Computed values

[r2SCAN+rVV10+SOC] Ge4SSe3 in P21, Sb substituting for Se (site 1 of 3), 1 in 12 (remark: doubtful: it includes the strain energy of another functional's geometry): substitution energy E_sub = 1.63 eV
[r2SCAN-L] W3MoS5Te3 in P3m1, antimony atom occupying a tungsten lattice site (site 1 of 3), on 1 of 9 sublattice sites (remark: doubtful: it includes the strain energy of another functional's geometry): substitution energy E_sub = 4.28 eV
[SevenNet-l3i5 (machine-learned potential)] TaPd in P4/nmm, manganese atom occupying a palladium lattice site, on 1 of 16 sublattice sites: substitution energy E_sub = 0.92 eV
[DFT-LDA] Ru2Si in Pnma, iron atom occupying a silicon lattice site, on 1 of 8 sublattice sites (remark: doubtful: it includes the strain energy of another functional's geometry): substitution energy E_sub = 1.44 eV
[GGA-PBEsol] Sc4Co3Zn in P4/mmm, cadmium atom occupying a zinc lattice site, on 1 of 4 sublattice sites: substitution energy E_sub = 0.21 eV
[optB88-vdW] Zr2TiIr2In3 in Amm2, niobium atom occupying a zirconium lattice site, on 1 of 6 sublattice sites (remark: doubtful: it includes the strain energy of another functional's geometry): substitution energy E_sub = 1.18 eV
[rVV10] ordered PbS0.75Te0.25 in Pm, antimony atom occupying a lead lattice site (site 1 of 4), on 1 of 16 sublattice sites: substitution energy E_sub = 1.09 eV
[PET-OMat-S (machine-learned potential)] ZrTaIr2Si2 in P21/m, Nb substituting for Ta, 1 in 4: substitution energy E_sub = -0.13 eV
[DFT-LDA] Cd2Zn3S2Te3 in Cm, In substituting for Cd (next to 4 Te), 1 in 6 (remark: doubtful: it includes the strain energy of another functional's geometry): substitution energy E_sub = 0.75 eV
[rev-vdW-DF2] ordered Sn0.5Ge0.5 in P-1, antimony atom occupying a tin lattice site (site 2 of 3), on 1 of 12 sublattice sites (remark: doubtful: it includes the strain energy of another functional's geometry): substitution energy E_sub = 0.30 eV
[PET-OMat-S (machine-learned potential)] FeNbGe2 in P4/nmm, molybdenum atom occupying a niobium lattice site, on 1 of 8 sublattice sites: substitution energy E_sub = 0.88 eV
[PET-OMat-S (machine-learned potential)] ordered Cd0.5Zn0.5Te in P1, lithium atom occupying a zinc lattice site (site 1 of 3), on 1 of 6 sublattice sites: substitution energy E_sub = -0.43 eV
[r2SCAN+D3(BJ)-ATM] 1T-niobium(IV) sulfide in P-3m1, selenium atom occupying a sulfur lattice site, on 1 of 18 sublattice sites: substitution energy E_sub = 0.45 eV
[GGA-PBEsol] M-type LuTaO4 in C2/c, Mn substituting for Lu, 1 in 4: substitution energy E_sub = 6.63 eV
[GGA-PBEsol] dititanium carbide in I4_1/amd, iron atom occupying a titanium lattice site, on 1 of 16 sublattice sites: substitution energy E_sub = 1.74 eV
[GGA-PBEsol] Ba2SrIn in P4/mmm, lanthanum atom occupying a strontium lattice site, on 1 of 8 sublattice sites: substitution energy E_sub = 1.05 eV